DFT results

With SCAN+rVV10, we obtain for Al₂SiS(1 1 0) [I4̄2d, No. 122] (7.8 Å thick) a calculated band gap of 0.9 eV.
With r2SCAN meta-GGA, we obtain for Hf3Zr4Sc5Co2Bi4 [Amm2] a volume per atom of 22 Å³/atom.
Calculations on Y3Pd2Al7 [R-3m] with BLYP yield a D(E) averaged from about 0.4 eV below to about 0.4 eV above EF of 0.503 states/eV per atom.
With DFT (PBEsol), we obtain for Ga₂Ag₂Mg₂Ba(112̄0) [R3̄m, No. 166] (11.3 Å thick) an E_surf of 0.8 J/m².
With r2SCAN+rVV10, we obtain for a Hg-on-Ga substitution (Hg_Ga) (site 3 of 5) in Ga₅In₃TeSe₇ [P3m1, No. 156] (sublattice concentration 1/15) a substitutional energy of 1.0 eV.
Calculations on a neutral Rb vacancy (V_Rb) in Rb₂SiH₅F [I4mm, No. 107] (36-atom host supercell) with AM05 (remark: doubtful: the moment doesn't fit the electron count, so bands are partly filled on this k-mesh) yield a total spin moment ms of the cell of 0.815 Bohr magnetons and a maximum site-projected spin moment of 0.033 Bohr magnetons.
With r2SCAN meta-GGA, we obtain for Ca substituting for La (9-fold site) in La2Pt2Ge3 [P21/m] (1 in 8) a D(E) averaged from about 0.4 eV below to about 0.4 eV above EF of 0.383 states/eV per atom.
With BEEF-vdW, we obtain for a vanadium-on-Mo substitution (site 2 of 4) in Mo₇Ti [P4/mmm, No. 123] (sublattice concentration 1/28) a D(E) averaged from about 0.4 eV below to about 0.4 eV above EF of 0.609 states/eV per atom.
With B3LYP, we obtain for an Ag-on-Li substitution (Ag_Li) in MnLiO₂ [Fddd, No. 70] (sublattice concentration 1/8) a calculated largest eigenvalue gap in the neighborhood of the Fermi level of 2.667 eV, a calculated ε(lowest unoccupied) − ε(highest occupied) of 2.667 eV, a total spin moment ms of the cell of 0.000 Bohr magnetons and a maximum site-projected spin moment of 3.431 Bohr magnetons.
With r2SCAN+rVV10, we obtain for a neutral O vacancy (V_O) in NiSrTeO₆ [P312, No. 149] (27-atom host supercell) a calculated largest eigenvalue gap in the neighborhood of the Fermi level of 0.913 eV and a calculated ε(lowest unoccupied) − ε(highest occupied) of 0.913 eV.
With r2SCAN meta-GGA, we obtain for a Sn-on-Al substitution (Sn_Al) (site 4 of 4) in Al₈Mg₃Ca [P3m1, No. 156] (sublattice concentration 1/24) a lattice constant a of 5.564 Å, a c of 8.753 Å, a ⟨dNN⟩ (dopant site, 12-fold coordination) of 3.047 Å and a lattice volume change on a per-atom basis of 1.554 %.
Calculations on a neutral C interstitial in Ru2Co3NiAl6 [Pmmm] (24-atom cell) with HISS yield a D(E) averaged from about 0.4 eV below to about 0.4 eV above EF of 0.189 states/eV per atom, a spin polarization near the Fermi level of 2.46 %, a total spin moment ms of the cell of 6.144 Bohr magnetons and a maximum site-projected spin moment of 1.310 Bohr magnetons.
With MACE-MPA-0 (machine-learned potential), we obtain for full-Heusler PbPd₂Sc(1 1 0) (9.3 Å thick) an E_surf of 0.8 J/m².
Calculations on GaTi₃C [P4/mbm, No. 127] with HISS yield a D(E) averaged from about 0.2 eV below to about 0.2 eV above EF of 0.407 states/eV per atom.
With TM, we obtain for Ga₃NiRu₂ [P4/mmm, No. 123] a D(E) averaged from about 0.4 eV below to about 0.4 eV above EF of 0.589 states/eV per atom.
Calculations on Cu₃Ag₂Pt [Pmmm, No. 47] with EAM (force field) yield a lowest zone-center optical phonon frequency (negative if imaginary) of 46.92 cm⁻¹.